When CsRbScInF6 (F-43m) is calculated with DFT (r2SCAN), the conduction-band effective mass is 1.00 m_e.

We ran DFT (LDA) on the point defect In_Si (site 2 of 2) in ordered Ge1.5Si1.5N4 (C2) (1 of 6 replaced) and found that its substitutional energy is 4.38 eV.

When ZnCdTe2 (P4/mmm) is calculated with PET-OMAD-S (machine-learned potential), the ΔH_mix relative to CdTe (Fm-3m) and ZnTe (Fm-3m) is 30.54 meV atom⁻¹.

We ran PET-MAD-S 1.6 (machine-learned potential) on the Cu3Al4 (100) surface (C2/m) (d_slab = 13.1 Å) and found that its surface energy σ is 1.11 J/m².

We ran DFT-PBEsol on Li4Zn2SiGeO8 (Pm) and found that its maximum phonon frequency at Γ (simulation cell) is 878.1 1/cm.

When the ordered AlP0.25As0.75 (010) surface (Cm) (d_slab = 9.9 Å) is calculated with DFT-PBEsol, the valence band maximum below the vacuum level is 5.54 eV.

When Hf3S5Se (R3) is calculated with DFT (r2SCAN), the conduction-band effective mass is 0.59 m_e.

When HfNbV4 (R-3m) is calculated with DFT-PBE, the mean atomic volume is 15.8 Å^3/atom.

We ran HSE06@PBE on the ordered KCl0.6Br0.4 (100) surface (C2/m) (d_slab = 19.9 Å) and found that its CBM depth below vacuum is 2.23 eV.

When the point defect In_Zn in CdZn2O3 (Imm2) (1 of 10 replaced) is calculated with DFT-PBE (remark: doubtful: it includes the strain energy of another functional's geometry), the substitutional energy is 0.05 eV.

When the point defect I_Se (site 1 of 4) in ordered W0.5Mo0.5SeTe (Pm) (25% I-doped) is calculated with rev-vdW-DF2, the lattice parameter a is 6.129 angstrom, the b lattice parameter is 3.439 angstrom, the lattice parameter c is 14.22 angstrom, the average distance from the dopant site to its 3 nearest neighbors is 2.855 angstrom and the relative change in mean atomic volume is 6.356 %.

We ran optB88-vdW on the ordered Hf0.5Ti0.5NbC2 (010) surface (C2/m) (d_slab = 4.7 Å) and found that its calculated bandgap is 0.00 eV.

When the Sc2GaN3 (10-10) surface (P-3m1) (d_slab = 10.8 Å) is calculated with LAK, the valence band maximum below the vacuum level is 4.47 eV.

Measurements on Sn (I41/amd) find a mean surface energy of 0.685 J/m² (in Sn vapour, wire stretching). When the beta-elemental tin (001) surface (d_slab = 6.3 Å) is calculated with DFT-PBEsol, the surface energy σ is 0.46 J/m².

We ran MACE-MPA-0 (machine-learned potential) on Fe6CoNiB8 (C2) and found that its Voigt–Reuss–Hill shear modulus is 152.4 GPa, its VRH Young's modulus is 379.9 GPa, its maximum phonon frequency at Γ (simulation cell) is 745.5 1/cm, its ΔH_mix relative to Fe3NiB4 (Imm2) and Fe3CoB4 (Imm2) is 3.414 meV atom⁻¹, its ν (Hill average) is 0.246 and its isotropic aggregate V_P is 7.937 km s⁻¹.

We ran PBE+D3(BJ) on K4AgAuP2 (C2/m) and found that its bulk modulus B is 31 GPa.

When a neutral Mg-on-Cl antisite (site 1 of 2) in Mg3ICl5 (P31m) (27-atom cell) is calculated with r²SCAN+D3(BJ), the net magnetic moment of the simulation cell (spin only) is 0.999 μ_B and the highest spin moment of any atom is 0.053 μ_B.

We ran PBE0@PBE on Mg3Cd3Zn6Se11S (P31m) and found that its calculated bandgap is 2.67 eV.

When the point defect V_Hf[0] in HfPdSi (Pnma) (relative to the pure elements, supercell of 24 atoms) is calculated with PET-MAD-S 1.6 (machine-learned potential), the defect formation energy is 3.76 eV.

When the Cs2Rb (010) surface (Fmmm) (d_slab = 7.5 Å) is calculated with DFT-PBE (remark: doubtful), the density of states within about 0.2 eV of the Fermi energy is 1.030 states/eV per atom.

When the zinc tin trioxide (100) surface (C2/m) (d_slab = 19.0 Å) is calculated with DFT-PBE, the CBM depth below vacuum is 5.51 eV.

We ran DFT-PBEsol on ordered FeSe0.5Te0.5 (P-6m2) and found that its single-crystal elastic constant C12 is 56.96 GPa, its single-crystal elastic constant C13 is 56.61 GPa, its single-crystal elastic constant C33 is 187.0 GPa and its single-crystal elastic constant C44 is 36.91 GPa.

We ran DFT-PBE on AuAg3 (R-3m) and found that its mean atomic volume is 17.8 Å^3/atom.

We ran DFT-PBE on the point defect V_Ge[0] (site 1 of 2) in ordered Ge0.5Si0.5O2 (Cc) (supercell size: 24 atoms) (remark: doubtful) and found that its highest spin moment of any atom is 0.569 μ_B.